Calculated properties

ordered In₀.₇₅Al₀.₂₅As (space group No. 215), Mo-on-In substitution (MoIn), ordered phase of the alloy by r2SCAN+rVV10 (remark: this charge state isn't settled) => molybdenum Bader net charge at a total defect charge of 0 0.89 e
tetragonal PbTiO3 (space group P4mm), interstitial Mo by r2SCAN => molybdenum Bader net charge at a total defect charge of +6 2.61 e, molybdenum Bader net charge at a total defect charge of +5 2.34 e, molybdenum Bader net charge at a total defect charge of +4 2.08 e, molybdenum Bader net charge at a total defect charge of +2 1.47 e
alpha-SnO (space group No. 129), Mo interstitial (Moᵢ) by r2SCAN+rVV10 => molybdenum Bader net charge at a total defect charge of 0 1.35 e
yttrium aluminum garnet (Y₃Al₅O₁₂), Mo interstitial (Moᵢ) by r2SCAN => molybdenum Bader net charge at a total defect charge of +6 2.81 e, molybdenum Bader net charge at a total defect charge of +5 2.52 e, molybdenum Bader net charge at a total defect charge of +4 2.18 e, molybdenum Bader net charge at a total defect charge of +3 1.82 e, molybdenum Bader net charge at a total defect charge of +2 1.27 e, molybdenum Bader net charge at a total defect charge of +1 0.86 e